Simulation summary

Compound & Theory & Singlet–triplet gap (ES − ET) [eV] \\
\hline
NV⁻ center in 3C-SiC with one side and two back Sn atoms under (+1.3, +1.3, 0)% strain & r²SCAN energies of spin-polarised determinants & 0.11 \\
NV⁻ in diamond with cap Ge and back Ge at (+2, +2, −2)% strain, 0.57% ¹³C & r²SCAN broken-symmetry total energies & 0.033 \\
NV⁻ center in 3C-SiC with two Ge cap atoms and C at the back site under (−2, −2, −0.5)% strain & r²SCAN with broken-symmetry determinants & 0.11 \\